DFT results

| Compound | Space group | Method | Result |
|---|---|---|---|
| Zn2GeSiSb4 | I-4 | the study of doping limits (r²SCAN, against HSE06's band edges) | CBM energy minus n-type Fermi-level pinning energy 0.197 eV; VBM-referenced Fermi energy at the hole-doping limit -0.32 eV |
| Y2Te3 (yttrium(III) telluride) | #70 | the study of doping limits (r²SCAN+rVV10, against HSE06's band edges) | CBM energy minus n-type Fermi-level pinning energy -0.93 eV; VBM-referenced Fermi energy at the hole-doping limit 0.16 eV |
| Mg3CdTe4 | #215 | the study of doping limits (r²SCAN+rVV10, against HSE06's band edges) | CBM energy minus n-type Fermi-level pinning energy 0.16 eV |
| chalcopyrite copper aluminum ditelluride | - | the study of doping limits (r²SCAN+rVV10, against HSE06's band edges) | CBM energy minus n-type Fermi-level pinning energy 1.438 eV; VBM-referenced Fermi energy at the hole-doping limit -0.33 eV |